Computed values

With PBEsol, we obtain for hexagonal SrMgSi [P-6m2] a direction-averaged ρλ of 32.98 10⁻¹⁶ Ω m², a product of resistivity and electron mean free path in the ab plane of 47.97 10⁻¹⁶ Ω m², a ρλ product along [001] of 20.29 10⁻¹⁶ Ω m², a polycrystalline Poisson's ratio ν (Hill average) of 0.240, a longitudinal sound velocity v_l (polycrystalline) of 4.958 km/s and a transverse sound velocity v_t of the polycrystalline aggregate of 2.900 km/s.